## AlGeP (space group P3m1)
TM results
hole mass (harmonic mean over directions): 0.180 m_e

## MnZnSnSe4 (space group Imma)
DFT-PBEsol results
density of states within about 0.4 eV of the Fermi level: 0.424 states/eV per atom
spin polarisation near the Fermi level: 19.81 %
largest spin moment on one atom: 3.449 μB